## IrPd₂ (I4/mmm, no. 139), at 12 gigapascals
r2SCAN results
relative volume variation: -4.364 %

## AsB₄NP₂ (P3m1, no. 156), at 7.5 gigapascals
r2SCAN results
relative volume variation: -3.840 %

## Cl₆CuNa₂Sn (R3, no. 146), at 2 gigapascals
r2SCAN results
relative volume variation: -4.995 %

## CIN (R3m, no. 160), at 4 gigapascals
HSE06+D3 results
relative volume variation: -26.47 %